Calculated properties

| Compound | Space group | System | Functional | Result |
|---|---|---|---|---|
| AlZn₂CuS₄ | Pnma, orthorhombic | - | r²SCAN+rVV10 | crystal density 3.80 g/cm³; energy above the convex hull of competing phases 36 meV per atom; cohesive energy 3.88 eV per atom |
| GaLaLi₂S₄ | I4̄2m, tetragonal | - | HSE06 hybrid DFT | theoretical smallest valence-to-conduction band separation at the same k-point 3.24 eV; crystal density 3.66 g/cm³; energy above the convex hull of competing phases 30 meV per atom |
| Al₂Ni₃Ge | Cmcm, orthorhombic | interstitial hydrogen atom (Hᵢ) | r2SCAN meta-GGA | E_bind (single H interstitial) -0.92 eV; effective volume of one added hydrogen atom 3.8 Å3; ΔM_tot of the cell on adding one H atom 0.00 Bohr magnetons |
| Pt2O3F2 | C2/c | - | r2SCAN meta-GGA | ΔEf -0.82 eV per atom |